Simulation summary

Within DFT (PBEsol), a neutral Sc vacancy (4-fold site) in Sc4GeO8 (C2/m) (26-atom cell) (remark: doubtful) is found to have a total spin moment ms of the cell of 1 Bohr magnetons and a maximum local spin moment of 0.778 Bohr magnetons.
Ag2Te3S (Cc) was studied in DFT (PBEsol), where its shear modulus (VRH average) equals 18.89 GPa, its E_VRH equals 50.71 GPa, its transverse elastic wave velocity in the polycrystal equals 1.607 km/s and its θD from the mean sound velocity equals 186.7 K.
the (100) ZrIn3 surface (I4/mmm) (8.4 Å thin film) was studied in MS-B86bl, where its E_vac − EF equals 4.02 eV.
Mn_Nb in TaNbC2 (P-6m2) (1 in every 8 substituted) was studied in DFT (PBEsol), where its DOS near EF (about ±0.4 eV) equals 0.418 states/eV per atom, its spin polarization near the Fermi level equals 4.47 %, its total spin moment ms of the cell equals 2.733 Bohr magnetons and its maximum local spin moment equals 2.331 Bohr magnetons.
Within DFT (PBEsol), Pd2Ge3 (Pnma) is found to have an E_form of -0.37 eV/atom.
Within PET-OMAD-S (machine-learned potential), the (100) AgSnBi surface (I4mm) (8.4 Å thin film) is found to have a surface energy per unit area of 0.53 J/m^2.
Within DFT (PBEsol), Cd3Zn2SeTe4 (Imm2) is found to have an electron effective mass m* of 0.06 m₀.
Within HSE06 hybrid DFT, Tl2Cu2HfSe4 (C2/m) is found to have a computed direct band gap of 1.061 eV.